DFT results

transition-state theory on r2SCAN+rVV10 (no better than guessing on published processes) gives the initial uptake of HfCl4 after the inhibitor benzotriazole (100 Pa; a layer with a one-molecule gap in each cell wherever it stays) on bare W(110) versus amorphous Si3N4 with 4.3 NH2 and 4.3 NH per nm² (10 Pa precursor partial pressure) (remark: this method missed its lab check on sticking probabilities; first steps on ideal surfaces, not a film's selectivity; one patch of a glass that a learned potential made; the limits are for a further step that takes 1 s or no time; the slab has a lower form; this approach missed its lab check on selectivity; uptake on Si3N4 is rough; uptake on W(110) may be too high) a lower bound on the orders of magnitude by which uptake is faster on W(110) than on Si3N4 at 150 °C of 0.0, a lower bound on the orders of magnitude by which uptake is faster on W(110) than on Si3N4 at 250 °C of 0.9, a lower bound on the orders of magnitude by which uptake is faster on W(110) than on Si3N4 at 350 °C of 1.6, an orders of magnitude by which uptake on W(110) is faster than on Si3N4 at 150 °C, upper limit of 5.9, an orders of magnitude by which uptake on W(110) is faster than on Si3N4 at 250 °C, upper limit of 5.3 and an orders of magnitude by which uptake on W(110) is faster than on Si3N4 at 350 °C, upper limit of 5.2.
r2SCAN+rVV10//rev-vdW-DF2 predicts that the reaction H2* → 2 H* on Al/Ni-terminated NiAl(110) precovered with 8.5 O per nm² (simulation cell of 0.94 nm² in the surface plane) (remark: not checked against measurements) has a reaction energy with each species adsorbed separately of -0.12 eV.